| formula | case | theory | zero-point energy [eV] |
|---|---|---|---|
| gaseous NbF4(NEtMe) | name: (ethylmethylamido)tetrafluoroniobium | ωB97X-D3(BJ) | 3.279 |